First-principles data

1. Hf9Cd3CN2 (P-3m1): SevenNet-0 (machine-learned potential) bulk modulus B0 136 GPa
2. CdZnHfSe4 (I-4): PET-OMat-S (machine-learned potential) bulk modulus B0 23 GPa
3. AuAgBr5 (C2/m): SevenNet-0 (machine-learned potential) bulk modulus B0 8 GPa
4. Na2SnBr4 (Cmmm): PET-OMat-S (machine-learned potential) bulk modulus B0 11 GPa
5. HfMo5 (Cmmm), on the lattice of VMo5: DFT (r2SCAN) bulk modulus B0 312 GPa
6. Ni2GaS4 (Fd-3m): DFT (r2SCAN) bulk modulus B0 105 GPa
7. NbTiN (P4/nmm): BEEF-vdW bulk modulus B0 195 GPa
8. FeCo3Ni2 (Cmmm): SevenNet-0 (machine-learned potential) bulk modulus B0 143 GPa
9. SrCaPt6Al4 (P6/mmm): hybrid DFT (HSE06) bulk modulus B0 140 GPa
10. Nb2Ir2GaBi (I-42d), on the lattice of Nb2Co2GaBi: DFT (r2SCAN) bulk modulus B0 325 GPa
11. TiRhCoGe (R3m): PET-OMat-S (machine-learned potential) bulk modulus B0 185 GPa
12. Pt5CuP (P4/mmm): PET-OMat-S (machine-learned potential) bulk modulus B0 213 GPa
13. Sc2SbSe (R-3m): MACE-MPA-0 (machine-learned potential) bulk modulus B0 65 GPa
14. Cs2O (R-3m), on the lattice of Rb2O: SevenNet-0 (machine-learned potential) bulk modulus B0 15 GPa
15. VMnCo6 (P-6m2): PET-OMat-S (machine-learned potential) bulk modulus B0 167 GPa
16. U2SbN2 (P-3m1): SevenNet-0 (machine-learned potential) bulk modulus B0 100 GPa
17. Pd4CuNiIn6 (I4/mmm): DFT (r2SCAN) bulk modulus B0 127 GPa
18. EuC2 (C2/c): PET-OMat-S (machine-learned potential) bulk modulus B0 55 GPa
19. Ta4CoFe3 (P4/mmm): PET-OMat-S (machine-learned potential) bulk modulus B0 208 GPa
20. Pt4AuNi5 (P4/mmm): DFT-LDA (remark: doubtful) bulk modulus B0 249 GPa
21. RbYbSe2 (P63/mmc), on the lattice of KYbSe2: DFT (PBEsol) bulk modulus B0 52 GPa
22. Cu5Pt7 (P3m1): EAM (force field) bulk modulus B0 185 GPa
23. Ti2TaMoNi2 (P4mm): PET-OMat-S (machine-learned potential) bulk modulus B0 164 GPa
24. Cr2CdC (R3m): DFT (r2SCAN) bulk modulus B0 122 GPa